## β-Ga2O3 (C2/m, monoclinic), Re_{Ga} defect, most stable configuration of each charge state
hybrid DFT (HSE06) results
remark: the supercell may bias an open shell's anisotropy; not checked against measurements
strain derivative of the defect formation energy, dE_f/dε, for biaxial tension in the (001) plane, q = +1, EF at the VBM: -79 meV/%
strain sensitivity of the charged-state formation energy at the VBM, q = +1, uniaxial tensile stress along [100], signed per unit tensile strain: -9 meV/%

## cassiterite (SnO2), N_{O}-V_{O} complex, most stable configuration of each charge state
DD-r²SCAN results
remark: the supercell may bias an open shell's anisotropy; not checked against measurements
strain derivative of the defect formation energy, dE_f/dε, for biaxial tension in the (001) plane, q = +2, EF at the VBM: -2 meV/%
strain sensitivity of the charged-state formation energy at the VBM, q = +2, uniaxial tensile stress along [100], signed per unit tensile strain: 0 meV/%